With r2SCAN solubilities by mass action, with pair-diffusion equations, we obtain for the Ge junction formed by a 0.03 s drive-in at 800 °C from a 31 nm layer with 3.2×10²⁰ cm⁻³ Ga into a background doping of 1×10¹⁷ cm⁻³ P an activated dopant concentration at the surface of 31.9 10¹⁹ cm⁻³.